1. the gas-phase reaction Sc(N(CH3)2)3 → Sc(CH3NCH2)(N(CH3)2) + HN(CH3)2: optB88-vdW//PBE0-D3(BJ) (remark: not checked against measurements) Δ_rH(298 K) 240.9 kJ mol⁻¹
2. the gas-phase reaction Hf(CH3O)(MeCp)2(CH3) + HOSiH2OSiH2OH → Hf(OSiH2OSiH2OH)(CH3O)(MeCp)(CH3) + MeCpH, second reactant: a molecular model of a pair of neighbouring silanols; surface modeled: silica; MeCpH: 1-methylcyclopentadiene: r2SCAN-D4//ωB97X-D3(BJ) (remark: not checked against measurements; the new group bends back onto the metal, which a surface may not allow) Δ_rH(298 K) -49.7 kJ mol⁻¹